Within HSE06 with independent particles, Al2Te3 (space group R-3c) (wavelength: 1000) is found to have an electronic contribution to the relative permittivity from HSE06 bands at the independent-particle level of 11.74. Within HSE06 with independent particles, CdZn₂S₃ (space group Cc, monoclinic) (wavelength: 400) is found to have an electronic contribution to the relative permittivity from HSE06 bands at the independent-particle level of 4.99 and an Abbe value based on the HSE06 electronic structure of 14.6. WMo₂O₆ (space group P4₂/mnm, tetragonal) (wavelength: 589) was studied in HSE06 with independent particles, where its electronic contribution to the relative permittivity from HSE06 bands at the independent-particle level equals 7.17. Within HSE06 with independent particles, Al₁₆C₈TeS₇ (space group I4̄, tetragonal) (wavelength: 500) is found to have an electronic contribution to the relative permittivity from HSE06 bands at the independent-particle level of 5.90. Sr₅Mo₂N₇ (space group P1̄, triclinic) (wavelength: 450) was studied in HSE06 with independent particles, where its electronic contribution to the relative permittivity from HSE06 bands at the independent-particle level equals 5.38. Within HSE06 with independent particles, HfS₃ (space group P2₁/m, monoclinic) (wavelength: 589) is found to have an electronic contribution to the relative permittivity from HSE06 bands at the independent-particle level of 6.79.